Q: What does RPBE give for BAs (F-43m) (in tension along [111], other stresses relaxed) (remark: not checked against measurements)?
A: The engineering tensile strain at the peak stress is 14.3 %.

Q: What does RPBE give for CeO2 (Fm-3m) (fluorite-type structure, in tension along [110], other stresses relaxed) (remark: not checked against measurements; in r2SCAN an instability sets in before the peak)?
A: The engineering tensile strain at the peak stress is 25 %.

Q: What does RPBE give for RuAl (#221) (under [110] uniaxial tensile stress) (remark: not checked against measurements; in r2SCAN an instability sets in before the peak)?
A: The engineering tensile strain at the peak stress is 25 %.

Q: What does DFT (PBEsol) give for Ti (P63/mmc) (in tension along [2-1-10], other stresses relaxed) (remark: not checked against measurements; in r2SCAN the structure is unstable, or nearly so, even before it's strained; sensitive to the electronic smearing; earlier instabilities weren't tested)?
A: The engineering tensile strain at the peak stress is 6.2 %.

Q: What does r2SCAN meta-GGA give for HfO₂ (#14) (tensile loading ∥ [101], lateral and shear stresses relaxed, baddeleyite structure, a < b < c, monoclinic angle β = 100°) (remark: not checked against measurements)?
A: The engineering tensile strain at the peak stress is 5.6 %.

Q: What does r2SCAN meta-GGA give for Al₃Sc (#221) (L12-ordered, fully relaxed [110] tensile test) (remark: not checked against measurements)?
A: The engineering tensile strain at the peak stress is 17.5 %.

Task: estimate the RPBE result for AlN (#186) (wurtzite-type, stretched along [21̄1̄0] with transverse and shear stresses relaxed to zero) (remark: not checked against measurements).
Answer: engineering tensile strain at the peak stress 18.4 %

Task: estimate the RPBE result for InAs (#216) (under [100] uniaxial tensile stress) (remark: not checked against measurements).
Answer: engineering tensile strain at the peak stress 32.5 %

Q: What does DFT (PBEsol) give for SiC (#216) (under [111] uniaxial tensile stress) (remark: not checked against measurements)?
A: The engineering tensile strain at the peak stress is 15 %.

Task: estimate the RPBE result for W (#229) (under [110] uniaxial tensile stress) (remark: not checked against measurements; in r2SCAN an instability sets in before the peak).
Answer: engineering tensile strain at the peak stress 27.5 %

Task: estimate the r2SCAN meta-GGA result for Pt2Si (I4/mmm) (in tension along [110], other stresses relaxed) (remark: not checked against measurements; the crystal gives way abruptly).
Answer: engineering tensile strain at the peak stress 2.1 %

Task: estimate the DFT (PBEsol) result for TaN (#187) (WC prototype, [0001] tensile loading, all other stresses zero) (remark: not checked against measurements; in r2SCAN an instability sets in before the peak).
Answer: engineering tensile strain at the peak stress 32.5 %

Task: estimate the DFT (PBEsol) result for GaN (#186) (wurtzite-type, stretched along [21̄1̄3] with transverse and shear stresses relaxed to zero) (remark: not checked against measurements).
Answer: engineering tensile strain at the peak stress 20 %

Q: What does r2SCAN meta-GGA give for LiTaO₃ (#161) (LiNbO₃ prototype, [101̄1] tensile loading, all other stresses zero) (remark: not checked against measurements; the functionals may not fail in the same way; in r2SCAN an instability sets in before the peak)?
A: The engineering tensile strain at the peak stress is 18.9 %.

Task: estimate the DFT (PBEsol) result for SrTiO₃ (#221) (cubic perovskite structure, in tension along [110], other stresses relaxed) (remark: not checked against measurements; in r2SCAN the structure is unstable, or nearly so, even before it's strained; earlier instabilities weren't tested).
Answer: engineering tensile strain at the peak stress 42.5 %

Task: estimate the RPBE result for AlAs (#216) (under [110] uniaxial tensile stress) (remark: not checked against measurements).
Answer: engineering tensile strain at the peak stress 25 %